compound; symmetry; functional; calculated band gap [eV]
NaAlSiS₄; Cmcm; HSE06; 3.45
RbCaSbBr6; P312; HSE06; 3.73
CaY₃; R-3m; r2SCAN; 0.00
LiLaTe; P-6m2; HSE06; 0.00